Computed values

Ho3Cu2Si4 (space group P-62m) by DFT (r2SCAN) (remark: 4f levels left out) → theoretical energy gap 0.00 eV
YCuMg₃S₅ (space group C2/m) by hybrid DFT (HSE06) → theoretical energy gap 2.40 eV